Computed values

Formula	Space group	System	Method	Longest distance from Br to its first shell of neighbours [Å]	Change in volume [%]
GeBr4	P21/c	at 2 GPa	r2SCAN+D3(BJ)	2.274	-14.43